Within r²SCAN, SrHgSn intermetallic [P63mc, #186] is found to have a ΔEf of -0.64 eV per atom.
anduoite (RuAs2) was studied in r²SCAN, where its ΔEf equals -0.45 eV per atom.
Sr2Bi2O5 [P21/m] was studied in r2SCANh, where its ΔEf equals -2.11 eV per atom.
Y4Mg3Zn [Im-3m] was studied in r²SCAN, where its ΔEf equals -0.15 eV per atom.
Within r²SCAN, CdHfO3 [R-3] is found to have a ΔEf of -2.76 eV per atom.
Within r²SCAN, Sr7Pt3 intermetallic [P63mc, #186] is found to have a ΔEf of -0.64 eV per atom.
scandium zirconium oxide (Sc2ZrO5) [Pnma, #62] was studied in r²SCAN, where its ΔEf equals -3.68 eV per atom.
Within HSE, chalcopyrite InCuTe2 is found to have a ΔEf of -0.43 eV per atom. Experimentally, it has a formation enthalpy of -107.1 kJ/mol, or -0.2775 eV/atom.
Within r²SCAN, Ni3Zn intermetallic [Pm-3m, #221] is found to have a ΔEf of -0.10 eV per atom.
Sr3Zn3In2 intermetallic [Cmcm, #63] was studied in r²SCAN, where its ΔEf equals -0.38 eV per atom.
hexagonal delafossite CuYO2 was studied in r2SCAN+rVV10, where its ΔEf equals -2.61 eV per atom.
yttrium gallium nitride (Y4GaN3) [P63/mmc, #194] was studied in r²SCAN, where its ΔEf equals -1.58 eV per atom.